## N at the fcc Ir Σ7 (321)[-111] symmetric tilt GB, A = 0.83 nm² per solute
DFT-r2SCAN results
remark: only its sign was checked against measurements
Δ(2γ_int) per solute atom in the Rice-Wang model, solute in the as-cleaved position (negative = embrittling): -2.09 eV
W_sep(segregated) − W_sep(clean), as-cleaved solute position: -0.40 J m-2

## β-Si3N4 (No. 176), Cr at the Si position (Cr_{Si}), most favourable atomic arrangement for each defect charge
DFT-HSE06 results
remark: the supercell may bias an open shell's anisotropy; not checked against measurements
lowest principal value of the elastic dipole tensor for q = -2, E_F = E_VBM (positive = expansive): 12.6 eV
elastic dipole P_mid (intermediate eigenvalue, positive for outward expansion of the crystal), charge -2, E_F = VBM: 21.2 eV
highest principal component of the elastic dipole tensor, P_max (charge state -2, Fermi level at the valence band maximum, positive for expansion of the host): 21.3 eV

## tetragonal Ag2SrGe2 (No. 139)
RPBE results
remark: not checked against measurements
a-axis ρ₀λ figure of merit in the constant-mean-free-path approximation: 20.1 ×10⁻¹⁶ Ω m²
c-axis ρ₀λ figure of merit in the constant-mean-free-path approximation: 11.1 ×10⁻¹⁶ Ω m²
ρλ averaged over directions at constant λ: 15.8 ×10⁻¹⁶ Ω m²

## α-quartz SiO2(0001) with 9.7 geminal silanols per nm², after adsorbing 4.2 HF per nm², removal of one surface atom as SiF4(g), 1.44 nm² cell
rev-vdW-DF2//r²SCAN+rVV10 results
remark: not checked against measurements; a rebuilt layer, which a real surface needn't reach; an upper bound
removal energy at the easiest site found, with any ligands taken from the surface: 3.16 eV